Sn2NaTe3 (space group Immm, No. 71) by DFT-r2SCAN => formation energy -0.48 eV/atom
CaB2O4 (space group Cccm, No. 66) by DFT-r2SCAN => formation energy -2.85 eV/atom; vs experiment: CaB2O4 (Pbcn): formation enthalpy -2031 kJ/mol, or -3.0071 eV/atom (298 K)
Al3B5P5As3 (space group P3m1) by DFT (LDA) => formation energy -0.12 eV/atom
UAg2F6 (space group P-62m, No. 189) by DFT-PBEsol => formation energy -2.32 eV/atom